r²SCAN+U run on Sr4HgMn2O9 (P321) finished: shear modulus = 58 GPa, Young's modulus = 147 GPa